DFT results

InGaZnO₄ (amorphous, low density, 5.24 g/cm³), O atom (neighbours Ga at 1.82 Å (which has 4 O), Zn at 1.90 Å (4 O), In at 2.15 Å (5 O); 2.56 Å from the defect) at interstitial H (charge 0; as H on metal; nearest metals Zn at 1.8 Å, In at 2.7 Å, In at 3.0 Å, Zn at 3.4 Å and Zn at 3.5 Å) / LAK on r²SCAN geometries (remark: a learned potential made the glass; this form is never the stable one in HSE06) / isotropic ¹⁷O hyperfine coupling: -42.1 MHz / principal ¹⁷O hyperfine value (smallest in size): -26.0 MHz / principal ¹⁷O hyperfine value (middle in size): -26.1 MHz / principal ¹⁷O hyperfine value (largest in size): -74.3 MHz